Simulation summary

We ran r²SCAN+rVV10 on tricarbonyl(1,3-cyclohexadiene)ruthenium adsorbed on α-cristobalite SiO2(101) with 2.4 OSiMe3 and 2.4 OH per nm² (coverage 0.61 × 10¹⁴ cm⁻², molecular state) (remark: distant slab atoms move, so it may depend on the cell's size; one of several forms of this termination) and found that its minimum nonbonded Ru(ads)···H(surf) distance is 3.35 Å and its largest change in d(Ru–C) from the free to the adsorbed molecule is 0.012 Å.
We ran CCSD(T) with measured sublimation enthalpies on the reaction Ir(CH2CHCH2)3(g) + 9 NH3(g) → Ir(s) + 9 HCN(g) + 33/2 H2(g) and found that its ΔHr at 298 K is 14.18 eV.
We ran r²SCAN + SOC on monoclinic CoSb2 in P21/c (r2SCAN structure, axes b < a < c) (remark: its Fermi surface is small, so slight doping could change this greatly) and found that its average Fermi velocity is 2.87 ×10⁵ m/s.
We ran rev-vdW-DF2 on Mo(CH2CHCH2)Cp(CO)2 adsorbed on Mo(110) and found that its longest carbon-carbon bond length in the adsorbate is 1.51 Å and its length of the longest C-O bond within the adsorbed species is 1.37 Å.
We ran ωB97X-D3(BJ) on gaseous GeHFCl2⁻ (doublet, anion of: dichlorofluorogermane) and found that its Hirshfeld partial charge on germanium is 0.20 e, its Hirshfeld partial charge on hydrogen is -0.10 e, its Hirshfeld partial charge on fluorine is -0.30 e, its Hirshfeld partial charge on each chlorine atom is -0.40 e, its Hirshfeld spin population on the Ge atom is 0.52 and its Hirshfeld spin population on the H atom is 0.07.
We ran ωB97M-V//r²SCAN+rVV10 on acetylacetone (enol) adsorbed on amorphous Al2O3 film surface with an areal OH density of 7.2/nm² (surface cell area 1.11 nm²) (remark: not checked against measurements; one patch of a glass that a learned potential made; the slab has a lower form) and found that its E_ads of the molecule (negative = bound) is -1.50 eV.
When the reaction CH3* + H* → CH4(g) (recombinative desorption) at neighbouring atoms of two dimers in one row (Ge-CH3 and Ge-H) on H-terminated Si(001)-(2×1) except at the reaction site (2.36 nm² supercell) is calculated with rev-vdW-DF2//r²SCAN+rVV10 (remark: not checked against measurements; a state with two lone dangling bonds may have a lower, spin-polarized form), the E_rxn to fully separated products is 1.19 eV, the reaction energy to the adsorbed products, before desorption is 1.04 eV and the energy required to desorb the gaseous product is 0.15 eV.
When the aqueous cleavage of the Si-Ge bond of SiH2F-GeH3 (a cluster model of SiGe) by F⁻ (3 further explicit waters, etchant at 1 mol/L, associative path) is calculated with LC-ωPBE-D3(BJ)/SMD//B3LYP-D4 (remark: this method missed its lab check; no saddle was found, so a constrained structure stands in for it; in ωB97M-V/SMD it lies below a neighboring minimum, so is no barrier from that side), the Gibbs free energy of the first transition state (Si-F bond formation) relative to the separated reactants at 25 °C is 30.7 kJ mol⁻¹.
When the aqueous SiF3-OSi(OH)2F + HF reaction (Si–O cleavage, SiO2 cluster model) (3 additional explicit water molecules, 1 M etchant, associative mechanism) is calculated with B3LYP-D4/C-PCM (remark: this method missed its lab check), the free energy difference at 25 °C between the two points that fix the ωB97M-V barrier (upper minus lower) is 10.1 kJ mol⁻¹.
When the reaction O-H* + Hf(MeCp)2Me2 → O-Hf(MeCp)Me2* + MeCpH (Hf(MeCp)2Me2 = dimethylbis(methylcyclopentadienyl)hafnium) at a full inhibitor layer of aniline (bound by aniline + OH* → C6H6N* + H2O; 4.2 per nm²) on amorphous HfO2 film surface with an areal OH density of 6.7/nm² (A = 1.19 nm², P = 10 Pa) is calculated with transition-state theory on HSE06-D3(BJ)//r²SCAN+rVV10 (remark: not checked against measurements; crowded by its periodic images; from a constrained structure, not a true saddle; one patch of a glass that a learned potential made; with estimated vibrations), the decadic logarithm of the rate coefficient in s⁻¹ for reaction out of the adsorbed state at 250 °C is -52.7.
When a Zn atom (bonded to 4 O; 3.64 Å from the defect) at an O vacancy (charge +2; the missing O was bonded to 1 In, 1 Ga and 2 Zn; nearest metals Zn at 2.0 Å, Zn at 2.3 Å, In at 2.6 Å, Ga at 2.6 Å and In at 3.3 Å) in amorphous oxide with a metal composition of In:Ga:Zn = 3:1:2 is calculated with r2SCAN (remark: not checked against measurements; a learned potential made the glass; without the cell's charged background, about 0.2 eV higher per unit of positive charge; with the core hole its sign may differ), the initial-state ΔBE(Zn 1s) vs. the Zn mean in the defect-free film is -0.57 eV and the initial-state Zn 1s core-level binding energy shift relative to the same atom in the defect-free structure is -0.03 eV.
We ran ωB97X-D3(BJ) on gaseous SBr2⁺ (doublet, cation of: sulfur dibromide) and found that its sulfur–bromine distance (centre to ligand) is 2.087 Å and its θ_Br-S-Br is 107 deg.
We ran DD-r²SCAN on a F substitutional on N (F_N) in hexagonal gallium nitride (most stable configuration of each charge state) (remark: not checked against measurements) and found that its relaxation volume ΔV_rel of the 0 charge state is 5.4 Å^3, its rate of change of formation energy with (001) in-plane biaxial tensile strain at charge 0 is -48 meV/%, its strain derivative of the defect formation energy for uniaxial stress along [100] (tensile strain positive), charge state 0, minimum over defect orientations is -74 meV/% and its strain derivative of the defect formation energy for uniaxial stress along [100] (tensile strain positive), charge state 0, maximum over defect orientations is 70 meV/%.
We ran r2SCAN on a defect pair of a substitutional Ge atom and a Si interstitial (Ge_Si–Si_i) in diamond cubic silicon (charge state +2) (remark: such values missed their lab check; one k-point can split like atoms by about 0.3 eV; the frozen core may make Si's shifts 10 to 20% too large) and found that its initial-state Si 2p core-level binding-energy shift relative to the perfect crystal, averaged over 3 atoms 4.9 Å from the defect center is 0.43 eV.
We ran r²SCAN+rVV10 on Ce-substituted Hf0.5Zr0.5O2 with the tetragonal P42/nmc structure and an Ce cation fraction of 6.25% (lattice-matched to the polar phase's (111) plane under +3% biaxial strain, own minimum-energy orientation, cation disorder from a single Hf15Zr15Ce2O64 SQS) (remark: the tetragonal cell is distorted, and is tetragonal only on average) and found that its ⟨Z*⟩ of Ce is 5.42 e, its ⟨Z*⟩ of Hf is 5.25 e, its ⟨Z*⟩ of Zr is 5.33 e and its ⟨Z*⟩ of O is -2.65 e.
When the reaction Zr(CH3)2* + 2 F* → Zr vacancy + ZrF2(CH3)2(g) at a top Zr atom (originally bonded to 6 F) on amorphous-state ZrF4 (1.39 nm² supercell) is calculated with rev-vdW-DF2//r²SCAN+rVV10 (remark: not checked against measurements; one site of one small amorphous model), the etch product desorption energy is 2.35 eV.
We ran HSE06 ΔSCF on r²SCAN+rVV10 geometries on an F atom (bonded to Si of the surface; F-surface Si 1.61 Å) of reacted XeF2 (split into Xe (with no bond to the surface) and 2 × F (on Si)) on a-Si3N4 with 4.3 NH2/nm² and 4.3 NH/nm² (areal coverage of 0.86 per square nanometer) (remark: its lab check passed, but had no case like this; one small patch, and a learned potential made the glass; the surface is metastable, as it has a lower form; other products may be lower) and found that its binding energy Eb of the fluorine 1s level with respect to the vacuum level of the surface without adsorbates (calibrated to one measured line) is 690.29 eV.
When Sc on Zn's site in ZnInGaO4 in R3m (ordered model, charge +1) is calculated with PBEsol, the separation between the scandium atom and each of its 3 nearest oxygen atoms is 2.01 Å, the Sc–O bond-stretching stiffness for each of the 3 O atoms closest to Sc is 8.8 eV/Å², the d(Sc–O) for the 4th nearest O atom is 2.01 Å, the Sc–O stretching force constant for the 4th nearest O atom is 7.7 eV/Å², the d(Sc–O) for the 5th nearest O atom is 2.31 Å and the Sc–O stretching force constant for the 5th nearest O atom is 0.5 eV/Å².
We ran r²SCAN+rVV10 on the etch step (*Ge)2(*GeH)GeF + HCl(g) → (*Ge)(*GeH)GeClF + *GeH (HCl breaking the Ge-Ge back bond) on Ge(100)-(2×1), with one H on each dimer atom (1.28 nm² cell) and found that its equilibrium length of the product's new Ge-Cl bond is 2.18 Å and its equilibrium length of the product's new Ge-H bond is 1.54 Å.
When a β-Mo2N(001) slab with a layer of Cl adatoms on its Mo/N-terminated surface (supercell area of 1.08 nm²) is calculated with r²SCAN+rVV10//rev-vdW-DF2 (remark: not checked against measurements), the mean formation energy per adsorbate at 10.2 per nm², against Cl2(g) is -2.40 eV and the mean formation energy per adsorbate at 11.1 per nm², against Cl2(g) is -2.28 eV.
We ran ωB97M-V//ωB97X-D3(BJ) on the dissociation of ZrCl2(OH)2 into ZrCl(OH)2 and Cl in the gas phase (remark: not checked against measurements) and found that its bond cleavage energy at 0 K is 5.05 eV.
We ran rev-vdW-DF2 on the surface reaction HCl(ads) → Cl(ads) + H(ads) on Rh(111) (remark: not checked against measurements) and found that its ΔrE for separately adsorbed species is -1.52 eV.
We ran r²SCAN-D4/SMD//B3LYP-D4 on the aqueous oxidation of the Si-Si bond of SiH2(OH)-SiH2BH3⁻ (a cluster model of boron-doped silicon) by H2O2 (microsolvated by 3 additional H2O, etchant at 1 M, multistep oxidative route, not the lowest identified) (remark: this method missed its lab check) and found that its Gibbs energy of activation at 25 °C taken as the largest increase from the reactants or any preceding minimum is 85.0 kJ mol⁻¹.
When Hf0.5Zr0.5O2 with the monoclinic P21/c structure, Ga acceptors on 18.8% of the cation sublattice, O-site vacancies (4.69%) providing charge compensation (fully relaxed, single Hf13Zr13Ga6O61 SQS) is calculated with r²SCAN+rVV10 (remark: the cell is held, and may deform if free), the ω_eff of the polar phonons is 309 1/cm.